Calculated properties

With r²SCAN+rVV10, we obtain for a free-standing rock-salt (Fm-3m) ZnO(100) slab with 8 cation layers (2 by 2 cell, each surface having taken up 2 H2O for every 36 Å²) (remark: not checked against measurements; sensitive to the arrangement of H) a vacuum-level difference ΔE_vac between the two sides (absolute value) of 0.01 eV and an ionization potential change ΔI compared with the bare slab (bulk valence band top to vacuum level, both faces averaged) of -0.14 eV.